Ir7 Rh2 (0001) [P-31m] (film thickness 13.2 Å) was studied in GGA-PBEsol, where its computed E_g equals 0.0 eV.